Crystal & Symmetry & System & Method & Magnetic moment [μB per atom] \\
\hline
AgCuCo4 & P4/mmm & 1/1 SL & GGA-PBEsol & 1.0 \\